DFT results

[DFT (r2SCAN)] rhombohedral Cd4N7Ti8 (space group R-3m): incompressibility = 153 GPa